DFT results

* FeCo2Ni2Pt (space group #38), Amm2-type order, 71% pairs of dissimilar atoms: DFT (PBEsol) calculated energy gap 0.00 eV
* C (carbon) (space group #166), uniaxial strain ε = +0.5% along [0001]: DFT (r2SCAN) calculated energy gap 0.00 eV [expt.: unstrained C (diamond, Fd-3m): band gap = 5.5 eV (300 K)]
* CrWO3 (space group #167): v2-sregTM calculated energy gap 0.00 eV
* SiC (carborundum) (space group #82): LMBJ (remark: doubtful) hole effective mass (harmonic mean over directions) 0.540 m0 [expt.: SiC (alpha, wurtzite, P63mc): hole mass = 1 m_e (300 K)]
* Ti3NiS6 (space group #148): DFT-LDA electronic density of states near the Fermi level (within about 0.2 eV) 0.375 states/eV per atom
* Ca3ZnO4 (space group #38): MACE-MPA-0 (machine-learned potential) frequency of the lowest Γ-point optical mode (negative values denote imaginary frequencies) 59.64 cm⁻¹
* La2STeH2 (space group #164): hybrid DFT (HSE06) CBM effective mass 0.30 m0
* Hf2NbMo3 (space group #166), biaxial ε_∥ = -1%, (0001) plane: hybrid DFT (HSE06) electronic density of states near the Fermi level (within about 0.2 eV) 0.446 states/eV per atom, elastic strain energy 4.003 meV/atom, average in-plane normal stress (+ tensile, − compressive) -3.554 GPa
* Ge7Si6C (space group #160): DFT (r2SCAN) cell volume per atom 20.0 Å³ per atom
* Pb3STeSe (space group #12), biaxial ε_∥ = +2.4%, (100) plane: AM05 (remark: doubtful: the gap is so narrow that the bands may be inverted) CBM effective mass 0.14 m0
* Ir3Al3Si (space group #166): DFT (r2SCAN) ρ 11.10 g/cm3, average nearest-neighbor distance 2.541 Å, cell parameter a 8.278 Å, c-axis lattice parameter 5.185 Å, average Ir-site bond length (8 nearest neighbors) 2.554 Å
* YScTe4 (space group C2): PET-OMAD-S (machine-learned potential) cell volume per atom 27.7 Å³ per atom